HF with trifluoroacetic acid, 210 °C, 7000 Pa by B3LYP-D3(BJ) saddle energies with OrbMol vibrations in Eyring rates (remark: the pressure is the additive's, beside 1,000 Pa of HF) => helper-mediated fraction of the overall rate on nitride 0.99, log₁₀ of the nitride etch rate (ER) in nanometers per minute -1.08, log₁₀ S (selectivity for nitride) 5.51
HF with CC(F)(F)C(=O)O, 250 °C, 10000 Pa by B3LYP-D3(BJ) saddle energies with OrbMol vibrations in Eyring rates (remark: the pressure is the additive's, beside 1,000 Pa of HF) => helper-mediated fraction of the overall rate on nitride 0.94, log₁₀ S (selectivity for nitride) 4.03
HF with O=C(O)C(F)(F)C(F)(F)F, 235 °C, 20000 Pa by B3LYP-D3(BJ) saddle energies with OrbMol vibrations in Eyring rates (remark: the pressure is the additive's, beside 1,000 Pa of HF) => helper-mediated fraction of the overall rate on nitride 0.99, log₁₀ of the nitride etch rate (ER) in nanometers per minute -0.97, log₁₀ S (selectivity for nitride) 5.04